- ScPtZn3 (space group Pm-3m): r2SCAN Sc 3d electron count per atom (filled states) 2.2, normalized first moment of the occupied Sc 3d projected density of states about E<sub>F</sub> -1.82 eV, Pt 5d electron count per atom (filled states) 9.3, normalized first moment of the occupied Pt 5d projected density of states about E<sub>F</sub> -3.56 eV, Zn 3d electron count per atom (filled states) 10, normalized first moment of the occupied Zn 3d projected density of states about E<sub>F</sub> -7.22 eV
- AgBrF<sub>5</sub> (space group P-1): r2SCAN+rVV10 V<sub>zz</sub> at the Br nucleus -158 ×10²¹ V/m², η<sub>Q</sub>(Br) 0.02, modulus of the bromine nuclear quadrupole coupling e²Qq/h 1181 MHz, max. NQR freq. (Br) 590 MHz
- KCuRu<sub>2</sub>O<sub>8</sub> (space group R-3): r2SCAN formation energy per atom -0.98 eV per atom
- Nb<sub>2</sub>PdSe<sub>2</sub>S<sub>4</sub> (space group C2/m): r2SCAN+rVV10 C<sub>11</sub> 40.5 GPa, C<sub>12</sub> 13.2 GPa, C<sub>13</sub> 22.8 GPa, C<sub>22</sub> 159 GPa, C<sub>23</sub> 25.7 GPa, C<sub>33</sub> 155 GPa
- Na<sub>3</sub>Bi<sub>2</sub>PuS<sub>6</sub> (space group C2/m): r2SCAN modulus of the Pu atomic spin moment with SO coupling 4.56 μB
- Ru<sub>2</sub>ZnSi (space group Cmcm), Ru-99 Mossbauer data: r2SCAN ruthenium isomer shift referenced to metallic ruthenium -0.47 mm/s, quadrupolar coupling constant at the Ru nucleus -0.17 mm/s, V<sub>zz</sub> at the Ru nucleus -2.17 ×10²¹ V/m², η<sub>Q</sub>(Ru) 0.44
- ZnAl3 (space group Pm-3m): r2SCAN interband ε<sub>2</sub> at 0.5 eV 77, interband ε<sub>2</sub> at 0.75 eV 65, interband ε<sub>2</sub> at 1 eV 24, interband ε<sub>2</sub> at 1.25 eV 14, interband ε<sub>2</sub> at 1.5 eV 13, interband ε<sub>2</sub> at 2 eV 38
- K<sub>2</sub>Tc<sub>3</sub>Se<sub>6</sub> (space group C2/c): r2SCAN computed minimum direct energy gap 1.16 eV
- La<sub>3</sub>Ir<sub>2</sub>Zn<sub>4</sub> (space group C2/m): r2SCAN Zn 3d electron count per atom (filled states) 9.9, normalized first moment of the occupied Zn 3d projected density of states about E<sub>F</sub> -7.43 eV
- Ba2Mg4AgSn3 (space group P-4m2): r2SCAN V<sub>zz</sub> at the Ba nucleus 3.53 ×10²¹ V/m², η<sub>Q</sub>(Ba) 0.58, modulus of the barium nuclear quadrupole coupling e²Qq/h 20.1 MHz, max. NQR freq. (Ba) 10.6 MHz, V<sub>zz</sub> at the Ag nucleus 8.76 ×10²¹ V/m², η<sub>Q</sub>(Ag) 0.00
- LiAc4CuO8 (space group Cmmm): r2SCAN effective mass of electrons 1.40 m_0
- Sb<sub>2</sub>AsS<sub>2</sub> (space group C2/m): HSE06 computed minimum direct energy gap 0.84 eV, computed band-gap energy (incl. SOC) 0.59 eV, computed SOC-corrected minimum direct gap 0.73 eV
- FeAuO<sub>3</sub> (space group C2/m): r2SCAN+U shifted to the HSE06 gap refractive index at 589 nm at 15° to the c axis 2.41, RI at 589 nm (vibration direction 28° from a) 2.76, refractive index n<sub>b</sub> at 589 nm 3.04
- Sr<sub>2</sub>NbVO<sub>6</sub> (space group I4/m): r2SCAN+U computed minimum direct energy gap 0.63 eV
- Pd<sub>3</sub>Ag<sub>2</sub>Au<sub>6</sub> (space group C2/m): r2SCAN absorption cross section per particle volume (C<sub>abs</sub>/V) for a small sphere immersed in water, 400 to 700 nm 22 μm²/μm³, absorption cross section per particle volume (C<sub>abs</sub>/V) for a small sphere immersed in water, 700 to 1350 nm 5.3 μm²/μm³
- Rb<sub>2</sub>LiSbBr<sub>6</sub> (space group Fm-3m): r2SCAN+rVV10 effective mass of electrons 0.51 m_0